We ran RPBE ΔSCF on r2SCAN+rVV10 geometries on a surface Ru atom (bonded to 9 Ru, and to 2 C of the adsorbate; level with the adsorbate-free surface's top heavy atom; one of 3 alike) beside intact adsorbed NiCp2 on adsorbate-free Ru (0001) facet (at a coverage of 0.99/nm²) (remark: its lab check passed, but had no case like this; partly dissociated, with a bond stretched by over 18%) and found that its BE(Ru 3d5/2) relative to the Fermi edge with single-line experimental calibration is 279.72 eV and its XPS chemical shift of Ru 3d5/2 from the substrate component is -0.28 eV.